Calculated properties

hydroxylated (101) face of α-cristobalite (SiO₂) bearing 4.9 Q³ silanols per nm², etch step (*O)3SiCl + H2O(g) → (*O)3Si(OH) + HCl(g) (H2O replacing Cl), 1.63 nm² supercell / HSE06-D3(BJ)//r²SCAN+rVV10 with a CCSD(T) cluster correction (remark: r2SCAN+rVV10 missed its lab check on barriers; a higher saddle may lie on the way) / energy barrier from the adsorbed reactants to the transition state: 1.23 eV / transition-state energy minus the sum of the isolated reactant energies: 0.51 eV / E(TS) − E(adsorbed products): 1.06 eV